formula  case  method  remark  core-level O 1s binding energy (from the vacuum level of the adsorbate-free surface, calibrated to one measured line) [eV]  core-level O 1s binding-energy shift (relative to the substrate's own line) [eV]
hydroxylated α-cristobalite SiO₂(101) (single silanols, 4.9 OH/nm²)  surface O atom (bonded to H and Si, and to Hf of the adsorbate; level with the adsorbate-free surface's top heavy atom) beside the adsorbed product of the step O-Hf(NEt2)3* → O-HfH(NEt2)2* + EtN=CHMe (earlier: Hf(NEt2)4 binds at O-H and loses NEt2 as HNEt2), coverage 0.61 per nm²  PBEsol ΔSCF on r2SCAN+rVV10 geometries  its lab check passed, but had no case like this; the product may have lower forms  538.74  0.80